With SevenNet-0 (machine-learned potential), we obtain for Fe_{V} in MoVS₄ (P6̄m2) (1 out of 4) (remark: doubtful: it includes the strain energy of another functional's geometry) a substitution energy of 1.91 eV.

Calculations on Sb_{Ge} in ordered Si₀.₅Ge₀.₅ (Imm2) (1-in-16 doping, with +1.2% equibiaxial strain parallel to (110)) with DFT (PBEsol) yield a substitution energy of 0.95 eV.

Calculations on Hg_{Sb} in SbVS₄ (P6̄m2) (1 out of 4) with PBE+D3(BJ) yield a substitution energy of 1.14 eV.

Calculations on Si_{Ga} in Ga₄AsN₃ (P4̄3m) (1 out of 16) with PET-OMat-S (machine-learned potential) yield a substitution energy of -0.64 eV.